hexagonal bismuth copper oxide BiCuO2 (P6_3/mmc, hexagonal) | HSE06 | calculated bandgap: 1.5 eV